First-principles data

trigonal Li2HfN2 in P-3m1, (10-11) facet, t_film = 5.0 Å
functional: PBE0@PBE
calculated direct band gap: 2.996 eV

Ag2CuSn in P21/m, (010) surface, 6.8 Å film
functional: DFT (PBE)
remark: doubtful: it includes the strain energy of another functional's geometry
surface formation energy: 0.65 J/m2

orthorhombic Ti2TaAl3 in Pmmm, (110) facet, t_film = 9.2 Å
functional: EAM (force field)
surface formation energy: 1.10 J/m2

3R-MoSe2 in R3m
functional: PBE+D3(BJ)
calculated direct band gap: 1.538 eV
experiment: MoSe2 (2H, P63/mmc): smallest direct gap 1.6 eV

rocksalt KI, (001) facet, t_film = 10.5 Å
functional: DFT (PBE)
surface formation energy: 0.08 J/m2
experiment: surface energy 0.139 J/m² ((001) face, extrapolated to 0 K, cleavage or contact angle)

L10 MnGa in P4/mmm, (110) surface, 11.5 Å film
functional: DFT (PBEsol)
DOS within ~0.2 eV of EF: 0.642 states/eV per atom
near-EF spin polarization: -26.16 %
maximum local spin moment: 3.463 μ_B

tetragonal RuNiSi4 in P4/mmm, (101) facet, t_film = 12.7 Å
functional: DFT (r2SCAN)
remark: doubtful: the cells may differ in a second way, such as a distortion that only some of them made, so their differences needn't come from the stated change
minimum interatomic distance: 2.256 Å

monoclinic Ta5Nb in P2/m, (100) facet, t_film = 5.7 Å
functional: DFT (PBE)
remark: doubtful: it includes the strain energy of another functional's geometry
surface formation energy: 2.87 J/m2

orthorhombic CdHgZn2P2Cl2 in Pmm2
functional: DFT (LDA)
calculated bandgap: 1.21 eV

SnSb2S2Te2, point defect S_Te× (next to 3 Sb) in a sheet, 28-atom simulation cell, biaxially strained in-plane by -0.5%, relative to the pure elements
functional: optB86b-vdW
remark: doubtful: it includes the strain energy of another functional's geometry
ΔEf: -0.41 eV

orthorhombic HfNbTiGeO8 in P222
functional: DFT (PBEsol)
formation energy from the elements: -2.76 eV per atom

tetragonal HfSiTe in P4/nmm, point defect I_Te, 1/8 substitution
functional: PBE+rVV10L
remark: doubtful: it includes the strain energy of another functional's geometry
substitution energy E_sub: -0.06 eV